TaN(100) (cubic, clean, distorted), Cl atom (bonded to Ta of the surface) of reacted InCl3 (split into Cl2In (on Ta) and Cl (on Ta)), coverage 0.65 × 10¹⁴ cm⁻² by r2SCAN+rVV10 (remark: the thin slab distorts; the surface is metastable, as it has a lower form; other products may be lower) -> chlorine–tantalum bond distance to the surface 2.39 Å, z coordinate relative to the highest non-hydrogen atom of the slab without adsorbate 1.9 Å